First-principles data

cubic tungsten trisulfide [Pm-3m], P = 3 GPa by GFN1-xTB (tight binding) => density of states within about 0.4 eV of the Fermi level 0.408 states/eV per atom, enthalpy relative to the P4/nmm structure 9.42 meV/atom
orthorhombic Li2InFeSe4 [F222] by DFT-PBE => density of states within about 0.4 eV of the Fermi level 0.458 states/eV per atom, largest spin moment on one atom 3.311 μB
orthorhombic V12AlSn3 [Pmmm], P = 20 GPa by DFT-r2SCAN => density of states within about 0.4 eV of the Fermi level 1.079 states/eV per atom
trigonal Ga3B3N5As [P3m1] by DFT-r2SCAN => density of states within about 0.4 eV of the Fermi level 0.099 states/eV per atom
trigonal PbSi11 [P3m1], with the lattice vectors of GeSi11 by DFT-r2SCAN => density of states within about 0.4 eV of the Fermi level 0.091 states/eV per atom
SnSi5C4Ge2 [Cm], +2.25% biaxial strain in the (010) plane, other dimensions held by DFT-PBEsol => density of states within about 0.4 eV of the Fermi level 0.152 states/eV per atom, energy relative to the unstrained cell 14.56 meV/atom, mean in-plane stress, positive in tension 7.048 GPa
monoclinic W3Ru2Si10 [C2/m] by DFT-r2SCAN => density of states within about 0.4 eV of the Fermi level 0.171 states/eV per atom
hexagonal Zr6CoAlSb [P-6] by DFT-PBE => density of states within about 0.4 eV of the Fermi level 0.979 states/eV per atom
orthorhombic ZrTi2N3 [Fmmm] by DFT-PBEsol => density of states within about 0.4 eV of the Fermi level 0.386 states/eV per atom
hexagonal tungsten mononitride [P6_3mc] by DFT-PBE => density of states within about 0.4 eV of the Fermi level 0.381 states/eV per atom
Be12Ti [I4/mmm] by DFT-PBE => density of states within about 0.4 eV of the Fermi level 0.211 states/eV per atom
rhombohedral MgTi4O8 [R-3m], (0001) in-plane biaxial strain of +1.6%, no out-of-plane cell relaxation by GFN1-xTB (tight binding) => density of states within about 0.4 eV of the Fermi level 0.727 states/eV per atom